Simulation summary

## Cd4HgSTe4 (11-20) surface (R3m, #160), slab thickness = 4.5 Å
HISS results
remark: doubtful: it includes the strain energy of another functional's geometry
E_surf: 0.19 J/m^2

## NbPd3Zn2 (110) surface (P4/mmm, #123), slab thickness = 8.0 Å
HSE06 results
remark: doubtful: it includes the strain energy of another functional's geometry
E_surf: 1.70 J/m^2

## Sr3NiAg (010) surface (C2/m, #12), slab thickness = 8.2 Å
PBEsol results
remark: doubtful: the cells may differ in a second way, such as a distortion that only some of them made, so their differences needn't come from the stated change
E_surf: 0.55 J/m^2

## WRh5 (10-10) surface (P-62m, #189), slab thickness = 16.3 Å
r2SCAN+D3(BJ)-ATM+SOC results
remark: doubtful: it includes the strain energy of another functional's geometry
E_surf: 3.08 J/m^2